First-principles data

Compound & Space group & Case & Theory & Volume [Å3/atom] \\
\hline
Mg$_{3}$ZnO$_{4}$ & Imm2 & at 4 GPa & rigid-ion Morse (force field) & 10.9 \\
Hf$_{3}$TaV$_{2}$ & P4mm & - & PET-OMat-S (machine-learned potential) & 18.7 \\
Nb$_{2}$GaAl$_{3}$ & R$\bar{3}$m & - & hybrid DFT (HSE06) & 15.5 \\
Sc$_{2}$N & R$\bar{3}$m & - & PET-OMat-S (machine-learned potential) & 16.1 \\